DFT results

Within ωB97M-V//ωB97X-D3(BJ), the dissociation of MnI(CO)2⁻ into Mn(CO)2⁻ and I in the gas phase (remark: not checked against measurements; spin-contaminated; a ground state's spin is unsure) is found to have an E_diss at 0 K of 4.22 eV.
the gas-phase dissociative electron attachment e⁻ + RuFCl3 → RuCl3 + F⁻ was studied in PBE0-D3(BJ)//ωB97X-D3(BJ) (remark: not checked against measurements; a ground state's spin is unsure), where its thermochemical threshold at 0 K equals -0.10 eV.
Within r2SCAN on HSE06 geometries, substitutional vanadium on the Si site in α-quartz silica (P3221, No. 154) (charge 0, spin 1/2, about C2 symmetry, nucleus: O with 2 Si at 1.61 Å, 3.99 Å from the atom with the most spin, mean of 2 alike) is found to have an eQV_zz/h at the ¹⁷O nucleus of -5.00 MHz and a ∫(ρ↑ − ρ↓) dV over the atom's Voronoi cell of -0.001 electrons.
Within r2SCAN-D4//ωB97X-D3(BJ), F-atom loss on electron ionization of gaseous SeOF (products: SeO⁺ + F + 2 e⁻) (remark: not checked against measurements) is found to have a thermochemical threshold at 0 K of 13.62 eV.
Substitutional Al on the Hf site in monoclinic hafnium oxide (net spin 2 μB at charge +1 and 1 μB at charge 0) was studied in DD-r2SCAN + one-dimensional multiphonon theory with HSE06 coupling (remark: the same atoms are lower as another defect; the host also self-traps holes; from an extrapolated curve; near or past the s-wave limit, so it only shows fast capture; such values missed their lab check badly, and real capture can be far faster), where its hole-capture cross section of the 0 charge state at room temperature, direct multiphonon process equals 1.5e-14 cm².
Within HSE06, Zr_Mo–V_S complex in free-standing monolayer 2H-MoS2 (remark: not checked against measurements) is found to have a formation energy when neutral (from hcp Zr, bcc Mo and α-S) of 2.31 eV.
The Si vacancy in lanthanum disilicide (I41/amd, No. 141) was studied in PBEsol (remark: the same calculation in r2SCAN missed its lab check on diffusion in compounds), where its effective energy of formation of the defect at 300 °C, stoichiometric crystal equals 1.03 eV.
Within LAK + Landauer transport, the hcp Ru(0001) / Si-terminated fluorite NiSi2(111) junction (listed from the bottom up, matched at 13:7 surface cells, strained by up to 1.7%, each crystal's close-packed rows turned from the last one's by 5°) (remark: the same calculation in r2SCAN missed its lab check on sharp joins of pure metals; an idealized interface) is found to have a RA product of 3.02 fΩ m², an average electron reflection coefficient, incident from the bottom Ru of 85.6 %, a mean backscattering probability for electrons from the upper NiSi2 of 59.4 % and a Landauer G/A of 0.2402 ×10¹⁵ S/m².
Within rev-vdW-DF2, the band of the bend of OH bonded to two Al (the 2nd highest in wavenumber of 6 such; one mode per cell) on a-Al2O3 surface at a coverage of 7.2 OH/nm² (1.1 nm² cell) (remark: not checked against measurements; one small patch, and a learned potential made the glass) is found to have an IIR per cell (E ⊥ surface) of 1.2 km/mol.
Substitutional W on the C site in 3C-silicon carbide (charge +2, W relaxed off the site, no free-carrier scattering) was studied in r2SCAN + T-matrix and Boltzmann transport (remark: this method missed its lab check on dopants that give free carriers; the defect's scattering is probably a little low; may not be converged in the phonon mesh; rough, as it's largely extrapolated to long waves), where its lattice thermal conductivity at room temperature for a defect concentration of 1 × 10²¹ cm⁻³ equals 37.1 W/m·K.
Within r2SCAN+rVV10, WCl5 adsorbed on bare W(110) slab (1.13 nm² cell) (remark: a lower, reacted state exists) is found to have a dipole moment change per cell upon adsorption (positive end outward = positive) of -0.34 e Å, a work function change upon adsorption of 0.53 eV, a zero-point energy correction to the adsorption energy of 0.02 eV and a harmonic entropy change of adsorption, ΔS_ads(250 °C, 1 bar) of -201 J/(mol K).
P diffusing interstitially in nickel monoaluminide (Pm-3m, No. 221) (at the highest saddle for diffusion in three dimensions, P next to 6 Ni and 3 Al, host Al displaced off the lattice sites) was studied in r2SCAN, where its lower vibrational energy ħω of P perpendicular to the migration path (host atoms fixed) equals 52 meV and its higher vibrational energy ħω of P perpendicular to the migration path (host atoms fixed) equals 58 meV.
Within B2GP-PLYP-D3(BJ)//ωB97X-D3(BJ), the dipolar dissociation (DD) channel e⁻ + TiF2(OH)2 → F⁻ + [TiF(OH)2]⁺ + e⁻ (gas phase) (remark: not checked against measurements) is found to have a thermochemical threshold at 0 K of 10.29 eV.
Within ωB97M-V//ωB97X-D3(BJ), the gas-phase dissociation GaCl3(NMe3)⁻ → GaCl2(NMe3) + Cl⁻ (remark: not checked against measurements) is found to have an E_diss at 0 K of 1.48 eV.
The reaction Sc-O + H2O → Sc-OH + H-O of one molecule with one Sc-O bond in amorphous Sc2O3 (at one 2.11 Å bond picked for a low transition state and for a low product, with the attacked Sc bonded to 6 O, and the leaving O to 4 Sc at angles of 101°, 104° and 113° to the bond) was studied in rev-vdW-DF2 on r2SCAN+rVV10 geometries (remark: barely checked against measurements; a learned potential made the glass; probably about 0.2 eV too low, to judge by coupled cluster on molecules; the search is unsure in glasses with a metal; the attacked bond doesn't fully break), where its ETS (vs. free gas + empty glass) equals 0.04 eV and its barrier to reaction from the molecule's energetically most favourable state beside the bond equals 0.58 eV.
Within PBEsol, O vacancy in amorphous HfO2 stack with Pt(111) electrodes (2.1 Å from the electrode's outer plane at interface 2, at a site bonded to 2 Hf + 1 Pt, 9.9×10¹³ per cm²) (remark: one site in one model; only its sign was checked against measurements) is found to have an electron barrier shift (positive for an increase in effective work function) of 0.02 eV.
As on Ge's site next to C on Ge's site in diamond-cubic Ge (Fd-3m) (at the measured lattice, charge -1, atom: Ge with 1 C at 1.95 Å and 3 Ge at 2.44 to 2.51 Å, 1.9 Å from the defect) was studied in PBEsol ΔSCF on r2SCAN geometries (remark: such values missed their lab check; one k-point can split like atoms by about 0.3 eV), where its Ge 2p core-level shift relative to the perfect crystal equals -0.09 eV.
Within LAK + Boltzmann transport with a constant relaxation time, Zn2Ta (P63/mmc, No. 194) (r2SCAN structure) (remark: the same calculation in r2SCAN missed its lab check on Hall coefficients for a constant mean free path; the mean Hall coefficient's sign depends on the scattering that is assumed) is found to have an ordinary Hall coefficient R0 at 295 K in a weak field parallel to a (negative for electron-like carriers) of -5.79 ×10⁻¹⁰ m³/C, a normal Hall coefficient at 295 K in a weak magnetic field parallel to c (negative for n-type conduction) of -9.49 ×10⁻¹⁰ m³/C and a 295 K ordinary Hall coeff. (low field, avg. over directions, − for electrons, + for holes) of -7.02 ×10⁻¹⁰ m³/C.
Within RPBE//rev-vdW-DF2, the reaction Ni(dmap)2* → Ni(CH3N(CH3)CH2C(CH3)O)(dmap)* + H* on Si-terminated NiSi2(111) (dmap: 1-dimethylamino-2-propoxide) (remark: this method puts whole depositions too far uphill) is found to have a ΔEr (each adsorbed species calculated separately) of -0.99 eV.
Within HSE06 ΔSCF on r2SCAN+rVV10 geometries, a Si atom (in Cl3Si; bonded to 3 Cl, and to N of the surface) of reacted SiCl4 (split into Cl3Si (on N and Si) and Cl (on Si)) on pristine β-Si3N4(0001) (coverage 0.67 per nm²) (remark: not checked against measurements; the surface is metastable, as it has a lower form; other products may be lower) is found to have a Si 2p3/2 BE shift from Si with 4 bonded Cl neighbors in SiCl4 vapor of -0.91 eV.
Within LAK on r2SCAN geometries, an O atom (bonded to 1 Ga and 3 Zn; 3.87 Å from the defect) at interstitial H (charge +1; as a hydroxyl; nearest metals Ga at 2.4 Å, Zn at 2.5 Å, Zn at 2.6 Å, Zn at 2.8 Å and Ga at 2.9 Å) in a-In–Ga–Zn–O with cation ratio In:Ga:Zn = 1:1:2 (remark: such values missed their lab check; a learned potential made the glass) is found to have a C_Q(¹⁷O) of -2.96 MHz.
Within LAK + Boltzmann transport with a constant mean free path, La2Ir3Ge5 (Ibam) (r2SCAN structure, axes c < a < b) (remark: the same calculation in r2SCAN missed its lab check) is found to have an ordinary Hall coefficient R0 at 295 K in a weak field parallel to a (negative for electron-like carriers) of 3.08 ×10⁻¹⁰ m³/C, an ordinary RH (B ∥ b, B → 0, 295 K) of -6.57 ×10⁻¹⁰ m³/C, a normal Hall coefficient at 295 K in a weak magnetic field parallel to c (negative for n-type conduction) of 11.1 ×10⁻¹⁰ m³/C and a 295 K ordinary Hall coeff. (low field, avg. over directions, − for electrons, + for holes) of 2.52 ×10⁻¹⁰ m³/C.
gaseous RuCpCl(CO)2 (name: dicarbonylchloro(cyclopentadienyl)ruthenium) was studied in ωB97M-V without VV10//ωB97X-D3(BJ), where its dipole moment equals 5.79 D.
Within transition-state theory on r2SCAN+rVV10 (no better than guessing on published processes), the initial uptake of dicarbonyl(methylcyclopentadienyl)(nitrosyl)molybdenum after the inhibitor aniline (100 Pa; a full layer wherever it stays) on pristine W(110) compared with an amorphous Si3N4 surface carrying 4.3 NH2 and 4.3 NH groups per nm² (precursor at 10 Pa) (remark: this method missed its lab check on sticking probabilities; first steps on ideal surfaces, not a film's selectivity; one patch of a glass that a learned potential made; the slab has a lower form; this approach missed its lab check on selectivity; uptake on W(110) may be too high) is found to have a log10 of the uptake rate ratio of W(110) to Si3N4 at 150 °C of 11.4, a log10 of the uptake rate ratio of W(110) to Si3N4 at 250 °C of 10.3 and a log10 of the uptake rate ratio of W(110) to Si3N4 at 350 °C of 9.5.
Within r2SCAN with semicore states, an O atom (bonded to 2 Ga and 1 Zn at 1.87 to 2.08 Å) (the higher in coupling of 2 such) in amorphous gallium zinc oxide with an atomic Ga:Zn ratio of 2:1 (defect-free, quenched sample 1) (remark: such values missed their lab check; a learned potential made the glass) is found to have a C_Q(¹⁷O) of 5.51 MHz.
An In atom (bonded to 5 O at 2.04 to 2.25 Å) in a-In–Ga–Zn–O with cation ratio In:Ga:Zn = 3:1:2 (defect-free, quenched sample 4) was studied in r2SCAN with semicore states (remark: such values missed their lab check, which had only other elements; a learned potential made the glass), where its indium-115 quadrupolar coupling C_Q equals 210 MHz.
Within HSE06, Cr at an interstitial site in anatase (titanium dioxide) (remark: a lower state may be missing; less sure for a partly filled d or f shell; the host's gap is unsure; this method missed its lab check) is found to have a transition level (5+/4+) above Ev of 0.96 eV, a transition level (5+/4+) below Ec of 2.72 eV, a transition level (4+/3+) above Ev of 2.37 eV, a transition level (4+/3+) below Ec of 1.31 eV, a triple donor level (3+/2+) above Ev of 3.30 eV and a triple donor level (3+/2+) below Ec of 0.38 eV.
Within r2SCAN-D4/SMD//B3LYP-D4, the aqueous cleavage of the Si-H bond of Si(SiH3)F2-H (a cluster model of silicon) by water (3 further explicit waters, in pure water, an alternative to the lowest path found, associative path) (remark: this method missed its lab check) is found to have an activation free energy at 25 °C (largest rise from the reactants or any earlier minimum) of 43.5 kJ mol⁻¹.
Within r2SCAN, oxygen vacancy in TiN(001)/m-HfO2(010)/TiN(001) stack with 3.7 extra O atoms per nm² (2.0 Å from the electrode's outer plane at interface 1, at a site bonded to 2 Hf + 1 Ti, 9.4×10¹³ per cm²) (remark: one site in one model; only metastable here; includes a wider rearrangement of the stack; only its sign was checked against measurements) is found to have an electron barrier shift (positive for an increase in effective work function) of -0.33 eV.
the gas-phase reaction Fe(C2Me2)(CO)4 → Fe(C2Me2)(CO)3 + CO (C2Me2: 2-butyne) was studied in PBE0-D3(BJ), where its length of the Fe-C bond to the dissociating ligand before dissociation equals 1.798 Å, its total bond order to the leaving ligand (Wiberg-Mayer analysis) equals 0.75, its relaxed bond force constant k_relaxed for the bond that dissociates equals 261 N/m, its net Bader charge on the leaving group in the reactant equals -0.13 e and its electronic dissociation energy to unrelaxed fragments equals 166 kJ mol⁻¹.
an O-vacancy defect near the Hf0.5Zr0.5O2(100) (orthorhombic)/SiO2 (amorphous) interface (5.0 Å into the amorphous SiO2 from interface 1, total charge 0, reaction: Si-Si + H2O → Si-OH + H-Si) was studied in HSE06 (remark: one path at one site in one model; may include a change elsewhere in the stack; the products have a lower arrangement; not checked against measurements), where its FS energy referenced to the separated reactants, neutral site and gas-phase H2O equals -1.23 eV.
the gas-phase reaction SiH3(SH) → SiH3 + SH was studied in PBE0-D3(BJ) (remark: not checked against measurements), where its bond dissociation enthalpy (BDE) at 298 K equals 359.3 kJ mol⁻¹ and its entropy of reaction at 298 K and 1 bar equals 140 J/(mol K).